Ga2S2Se in I41md, Hg atom occupying a Ga lattice site (Hg_Ga), 1 of 12 replaced by DFT-r2SCAN (remark: doubtful: the moment doesn't fit the electron count, so bands are partly filled on this k-mesh) → net magnetic moment of the simulation cell (spin only) 0.869 μ_B, maximum site-projected spin moment 0.227 μ_B
NpSbSe in P4/nmm, neutral N interstitial, 24-atom cell by HISS → net magnetic moment of the simulation cell (spin only) 29.9 μ_B, maximum site-projected spin moment 3.721 μ_B